Simulation summary

At the DFT (LDA) level, Ga1 S1 [Pnnm, #58] (initial structure: P21/c) (remark: doubtful: it includes the strain energy of another functional's geometry) shows a total-energy difference E − E_Pnnm of 0.050 meV per atom.

According to DFT-r2SCAN, Al4 As5 Ga1 [I-4, #82] has a directional harmonic mean hole mass ⟨1/mh*⟩⁻¹ of 0.241 m₀, a G_VRH of 45.50 GPa, a Young's modulus E in the Hill approximation of 113.7 GPa, a Poisson's ratio (Hill) of 0.249 and an empirical-model Hv of 6.871 GPa.

At the SevenNet-0 (machine-learned potential) level, Al1 Co3 U2 [P6_3/mmc, #194] shows an E_f of -0.4 eV atom⁻¹.

At the r2SCAN+D3(BJ) level, In1 S3 Si1 [P-31m, #162] shows a V/N of 22 A^3/atom.

At the DFT-PBEsol level, Au1 Ni1 S2 [C2/c, #15] shows a V/N of 17 A^3/atom.

According to DFT-r2SCAN, Ga1 Mg4 Sn5 [P4/mmm, #123] (+3% uniaxial deformation along [110]) has a mean lateral strain ε_lat of -1.287 %.

At the PET-OMat-S (machine-learned potential) level, As2 Ge1 Mg1 [I-42d, #122] shows an E_f of -0.3 eV atom⁻¹.

At the DFT-HSE06 level, As2 Ba1 O8 V1 [C2/m, #12] (P = 15 GPa) shows a computed VBM–CBM gap of 2.7 eV.

According to DFT-HSE06, Sn6SiGe3 [Imm2] (at 1 GPa) has a computed VBM–CBM gap of 0.0 eV.

At the DFT-PBEsol level, La1 O4 P1 [I4_1/a, #88] shows an E_f of -3.1 eV atom⁻¹. In the lab, La1 O4 P1 (monoclinic, P21/c) shows a formation enthalpy of -1912.5 kJ/mol (298 K).

According to SOGGA, P6 Sr1 [Fddd, #70] has a V/N of 19 A^3/atom.

According to DFT-r2SCAN, Cr [Pm-3n, #223] has a DOS within ~0.2 eV of EF of 0.555 states/eV per atom.

According to DFT (LDA), Co3 Hf2 Y1 [P4/mmm, #123] (remark: doubtful) has a net spin moment of 0.0 Bohr magnetons per atom.

According to rSCAN, CsCl-type SrS (P = 1.5 GPa) has a directional harmonic mean hole mass ⟨1/mh*⟩⁻¹ of 0.437 m₀.

At the DFT-PBEsol level, W3TiC2Ge2 [P3m1] (on the lattice of Nb3TiC2Ge2) shows a bulk modulus of 167 GPa.

According to optB88-vdW, C2H4N4 [P2_1/c, #14] (P = 1 GPa) has a directional harmonic mean hole mass ⟨1/mh*⟩⁻¹ of 5.644 m₀.